Ho3 Pa1 Rb3 S8 (R-3m) by r²SCAN+rVV10 -> electron mass (in the ab plane) 0.76 m_e, electron mass (along c) 0.80 m_e
tantala (Pmmn) by r2SCAN -> electron mass (along c) 0.30 m_e, electron mass (along a) 0.40 m_e, electron mass (along b) 8.6 m_e
Mo1 O6 Pa1 Pu1 (P-31c) by r2SCAN -> electron mass (in the ab plane) 4.5 m_e, electron mass (along c) 2.3 m_e
Cd1 H5 K1 Rb2 (I4/mcm) by r2SCAN -> electron mass (in the ab plane) 0.61 m_e, electron mass (along c) 0.51 m_e
LiEuP3O9 (P-1) by r2SCAN -> electron mass (at 19° from a) 0.50 m_e, electron mass (at 22° from [10−1]) 0.51 m_e, electron mass (at 14° from the normal to the ac plane) 0.60 m_e
Ce2GeAt2 (P-3m1) by r²SCAN+rVV10 -> electron mass (in the ab plane) 0.36 m_e, electron mass (along c) 1.6 m_e
O6 Ru1 Sr1 Te1 (P312) by r2SCAN -> electron mass (in the ab plane) 17 m_e
Co1 O12 P4 (P-1) by r²SCAN+U -> electron mass (at 21° from [111]) 2.2 m_e, electron mass (at 35° from [1−1−1]) 15 m_e
C6H3KN2O4 (Cc) by r²SCAN+rVV10 -> electron mass (at 12° from the normal to the bc plane) 1.0 m_e, electron mass (at 12° from c) 3.7 m_e, electron mass (along b) 12 m_e
C4H2OS4 (P21/c) by r²SCAN+rVV10 -> electron mass (along b) 4.5 m_e, electron mass (at 12° from the normal to the ab plane) 7.7 m_e, electron mass (at 12° from a) 19 m_e
Zn2P2S6 (C2/m) by r²SCAN+rVV10 -> electron mass (at 3° from a) 0.26 m_e, electron mass (along b) 0.27 m_e, electron mass (at 3° from the normal to the ab plane) 0.86 m_e
MnTiV2O6 (P1) by r²SCAN+U -> electron mass (at 18° from [10−1]) 3.6 m_e, electron mass (at 14° from [111]) 6.6 m_e, electron mass (at 24° from the normal to the ac plane) 13 m_e